Simulation summary

r2SCAN+rVV10 predicts that the reaction O-H* + O-Y(MeCp)2* → (O)2Y(MeCp)* + MeCpH (later ligand exchange; following O-H* + Y(MeCp)3 → O-Y(MeCp)2* + MeCpH; the grafted Y is bonded to one O and one OH of the surface) on hydroxylated bixbyite Y₂O₃(111) at a bridging-OH density of 3.1 nm⁻² (calculated in a cell of 1.94 square nanometers) has a saddle-point distance R(H···C) of the bond formed in the reaction of 1.23 Å, a saddle-point distance R(O···H) of the bond broken in the reaction of 1.56 Å, a Y-C distance at the transition state (a bond that the reaction breaks, shortest of 5) of 2.87 Å, a Y-C distance at the transition state (a bond that the reaction breaks, longest of 5) of 3.02 Å and a lower bound on the magnitude of the TS imaginary frequency of 433 cm⁻¹.

r2SCAN+rVV10 predicts that the reaction O-H* + ZrCp(NMe2)3 → O-Zr(NMe2)3* + CpH (first ligand exchange) on α-cristobalite SiO2(101) with 4.9 single silanols per nm² (1.63 nm² cell) has a saddle-point distance R(H···C) of the bond formed in the reaction of 1.37 Å, a saddle-point distance R(Zr···O) of the bond formed in the reaction of 2.24 Å, a saddle-point distance R(O···H) of the bond broken in the reaction of 1.29 Å, a Zr-C distance at the transition state (a bond that the reaction breaks, shortest of 5) of 2.69 Å, a Zr-C distance at the transition state (a bond that the reaction breaks, longest of 5) of 3.63 Å and a lower bound on the magnitude of the TS imaginary frequency of 972 cm⁻¹.